{"compound": "NpS", "space_group": "Fm-3m", "method": "PBEsol", "average volume per atom [Å³/atom]": 19.9}
{"compound": "TiMoN", "space_group": "P4/nmm", "method": "PBEsol", "average volume per atom [Å³/atom]": 11.6}
{"compound": "Mg2OsRuO8", "space_group": "P2", "method": "MACE-MPA-0 (machine-learned potential)", "average volume per atom [Å³/atom]": 11.2}
{"compound": "Ga6PSb4As", "space_group": "C2", "method": "PET-OMat-S (machine-learned potential)", "average volume per atom [Å³/atom]": 27.2}